DFT results

Compound & Symmetry & System & Functional & Remark & Result \\
\hline
Ge3Te4 & R-3m & at 4 GPa & rev-vdW-DF2 & - & cell volume per atom 25 Å³/atom \\
Hg$_{2}$Mg$_{3}$S$_{4}$Se & R3m & +4.5% shear, axes [11$\bar{2}$0] and [0001] & DFT (PBEsol) & - & conduction-band effective mass 0.10 m_0 \\
Mn$_{4}$Se$_{3}$S & P$\bar{4}$3m & - & PBEsol+DMFT & not the ground state & largest lasting magnetic moment of any d shell in the paramagnetic regime 4.419 μ_B; largest instantaneous d-shell moment m$_{inst}$ 4.470 μ_B \\
YbOCl & R$\bar{3}$m & -1% [11$\bar{2}$0] uniaxial strain & B3LYP & 4f levels left out & calculated bandgap energy 6.4 eV \\
Ni3CoInBi & P-6m2 & - & HISS+SOC & - & calculated bandgap energy 0.0 eV \\
WC$_{2}$ & R$\bar{3}$m & - & hybrid DFT (HSE06) & - & formation energy per atom 1.1 eV atom⁻¹ \\
CoRhAs$_{2}$ & P2$_{1}$/m & - & DFT (r2SCAN) & - & bulk modulus B 171 GPa \\
Sr$_{2}$RhCoSi$_{2}$ & P$\bar{4}$m2 & +3.6% isotropic strain within the (001) plane & DFT-LDA & - & density of states N(E) averaged over approximately E$_{F}$ ± 0.2 eV 0.782 states/eV per atom \\
C14H4Se12 & P-1 & - & GW (G₀W₀@r2SCAN) & - & calculated bandgap energy 2.3 eV \\
Ga5PAs4 & Imm2 & - & LAK & doubtful: it includes the strain energy of another functional's geometry & formation energy per atom -0.5 eV atom⁻¹ \\
La$_{3}$Hg$_{3}$Bi$_{4}$ & I$\bar{4}$3d & - & DFT (r2SCAN) & - & density of states N(E) averaged over approximately E$_{F}$ ± 0.4 eV 0.544 states/eV per atom \\
CrPt5P & P4/mmm & spins alternating (100) planes & DFT-LDA & - & total magnetic moment per atom 0.0 μB/atom \\